With ωB97X-D3(BJ), we obtain for gaseous GeCl3(NMe2)⁻ (doublet, anion of: trichloro(dimethylamino)germane) a maximum Cl-Ge-N angle of 101 °.
With ωB97X-D3(BJ), we obtain for gaseous GeCl3(NH2) (name: aminotrichlorogermane) a maximum Cl-Ge-N angle of 115 °.
With ωB97X-D3(BJ), we obtain for gaseous GeCl4(NMe3) (name: tetrachloro(trimethylamine)germanium) a maximum Cl-Ge-N angle of 180 °.